DFT results

[rev-vdW-DF2//r2SCAN+rVV10] clean W(110) surface, tetrakis(dimethylamido)hafnium adsorbed on a full inhibitor layer of 1,3-dimethylimidazol-2-ylidene (bound by IMe → C5H7N2* + ½ H2; 3.4 per nm²), less one molecule per cell,, 1.48 nm² supercell (remark: not checked against measurements): E_ads of the molecule (negative = bound) = -0.85 eV
[r2SCAN+rVV10] amorphous Si₃N₄ with surface densities of 4.3 NH₂ and 4.3 NH per nm², Mo(CO)6 adsorbed on a full inhibitor layer of butyltrihydroxysilane (bound by Si(nBu)(OH)3 + NH2* → SiC4H11O3* + NH3; 3.4 per nm²), 1.16 nm² supercell (remark: not checked against measurements; one patch of a glass that a learned potential made; the slab has a lower form): E_ads of the molecule (negative = bound) = -0.49 eV